DFT results

## Na₃H₆AsO₇ (R3)
r²SCAN results
remark: doubtful: it includes the strain energy of another functional's geometry
E_form: -1.47 eV per atom